Formula	Space group	Method	Result	measured
hexagonal lithium tetrahydridoborate	-	r2SCAN meta-GGA	energy above the ground-state hull 35 meV/atom; E$_{coh}$ 3.19 eV atom⁻¹; D$_{calc}$ 0.66 g/cm³	LiBH4 (Pnma): density 0.67 g/cm³
ZnTi$_{5}$Sb$_{3}$	No. 193	r2SCAN meta-GGA	unscreened intraband plasma energy 2.32 eV; smallest principal Drude plasma energy ħω_p 2.26 eV; lowest plasmon excitation energy 17.65 eV; opaque-surface solar absorptance α$_{sol}$ 46 %; daylight transmittance of a 10 nm film 31 %; spectral width of the indefinite-permittivity range 0.00 eV	-
Co$_{3}$Mg$_{2}$	No. 12	r2SCAN meta-GGA	partial DOS of Co 3d states at E$_{F}$ per eV and Co atom 0.80	-
CoPb$_{2}$Rb$_{3}$F$_{9}$	No. 164	r²SCAN+U	volume per atom 18.9 Å3/atom	-
Fr2LiHoBr6	Fm-3m	r²SCAN+rVV10	average electron effective mass 1.40 m_e	-
LaPtAg	Cmcm	r2SCAN meta-GGA	imaginary part of the interband dielectric function at 0.5 eV 29; imaginary part of the interband dielectric function at 0.75 eV 26; imaginary part of the interband dielectric function at 1 eV 26; imaginary part of the interband dielectric function at 1.25 eV 23; imaginary part of the interband dielectric function at 1.5 eV 17; imaginary part of the interband dielectric function at 2 eV 15	-
Ni$_{20}$Zr$_{6}$P$_{13}$	No. 174	r2SCAN meta-GGA	absorptive part ε$_{2}$ of the interband dielectric function averaged from 800 to 2500 nm 35	-
SnCu$_{2}$Tl$_{3}$Br$_{9}$	No. 164	r²SCAN+rVV10	copper site moment 0.13 μ_B	-
Pt$_{6}$MnTi	No. 194	r2SCAN meta-GGA	volume per atom 15.0 Å3/atom	-
UCaNa$_{2}$Te$_{4}$	No. 10	r²SCAN+rVV10	mean Bader charge on sodium atoms 0.85 e; mean Bader charge on calcium atoms 1.46 e; mean Bader charge on uranium atoms 1.79 e; mean Bader charge on tellurium atoms -1.24 e	-
HgCuTeCl	No. 55	r²SCAN+rVV10	NN Cu–Cl separation 2.22 Å; NN Cu–Te separation 2.50 Å; NN Hg–Te separation 2.69 Å	-
Sn$_{4}$Pd$_{5}$Ba$_{2}$	No. 69	r2SCAN meta-GGA	unscreened intraband plasma energy 3.62 eV; smallest principal Drude plasma energy ħω_p 3.11 eV; lowest plasmon excitation energy 10.95 eV; Q$_{LSP}$ (−ε′/ε″) at 633 nm 0.13; opaque-surface solar absorptance α$_{sol}$ 45 %; daylight transmittance of a 10 nm film 41 %	-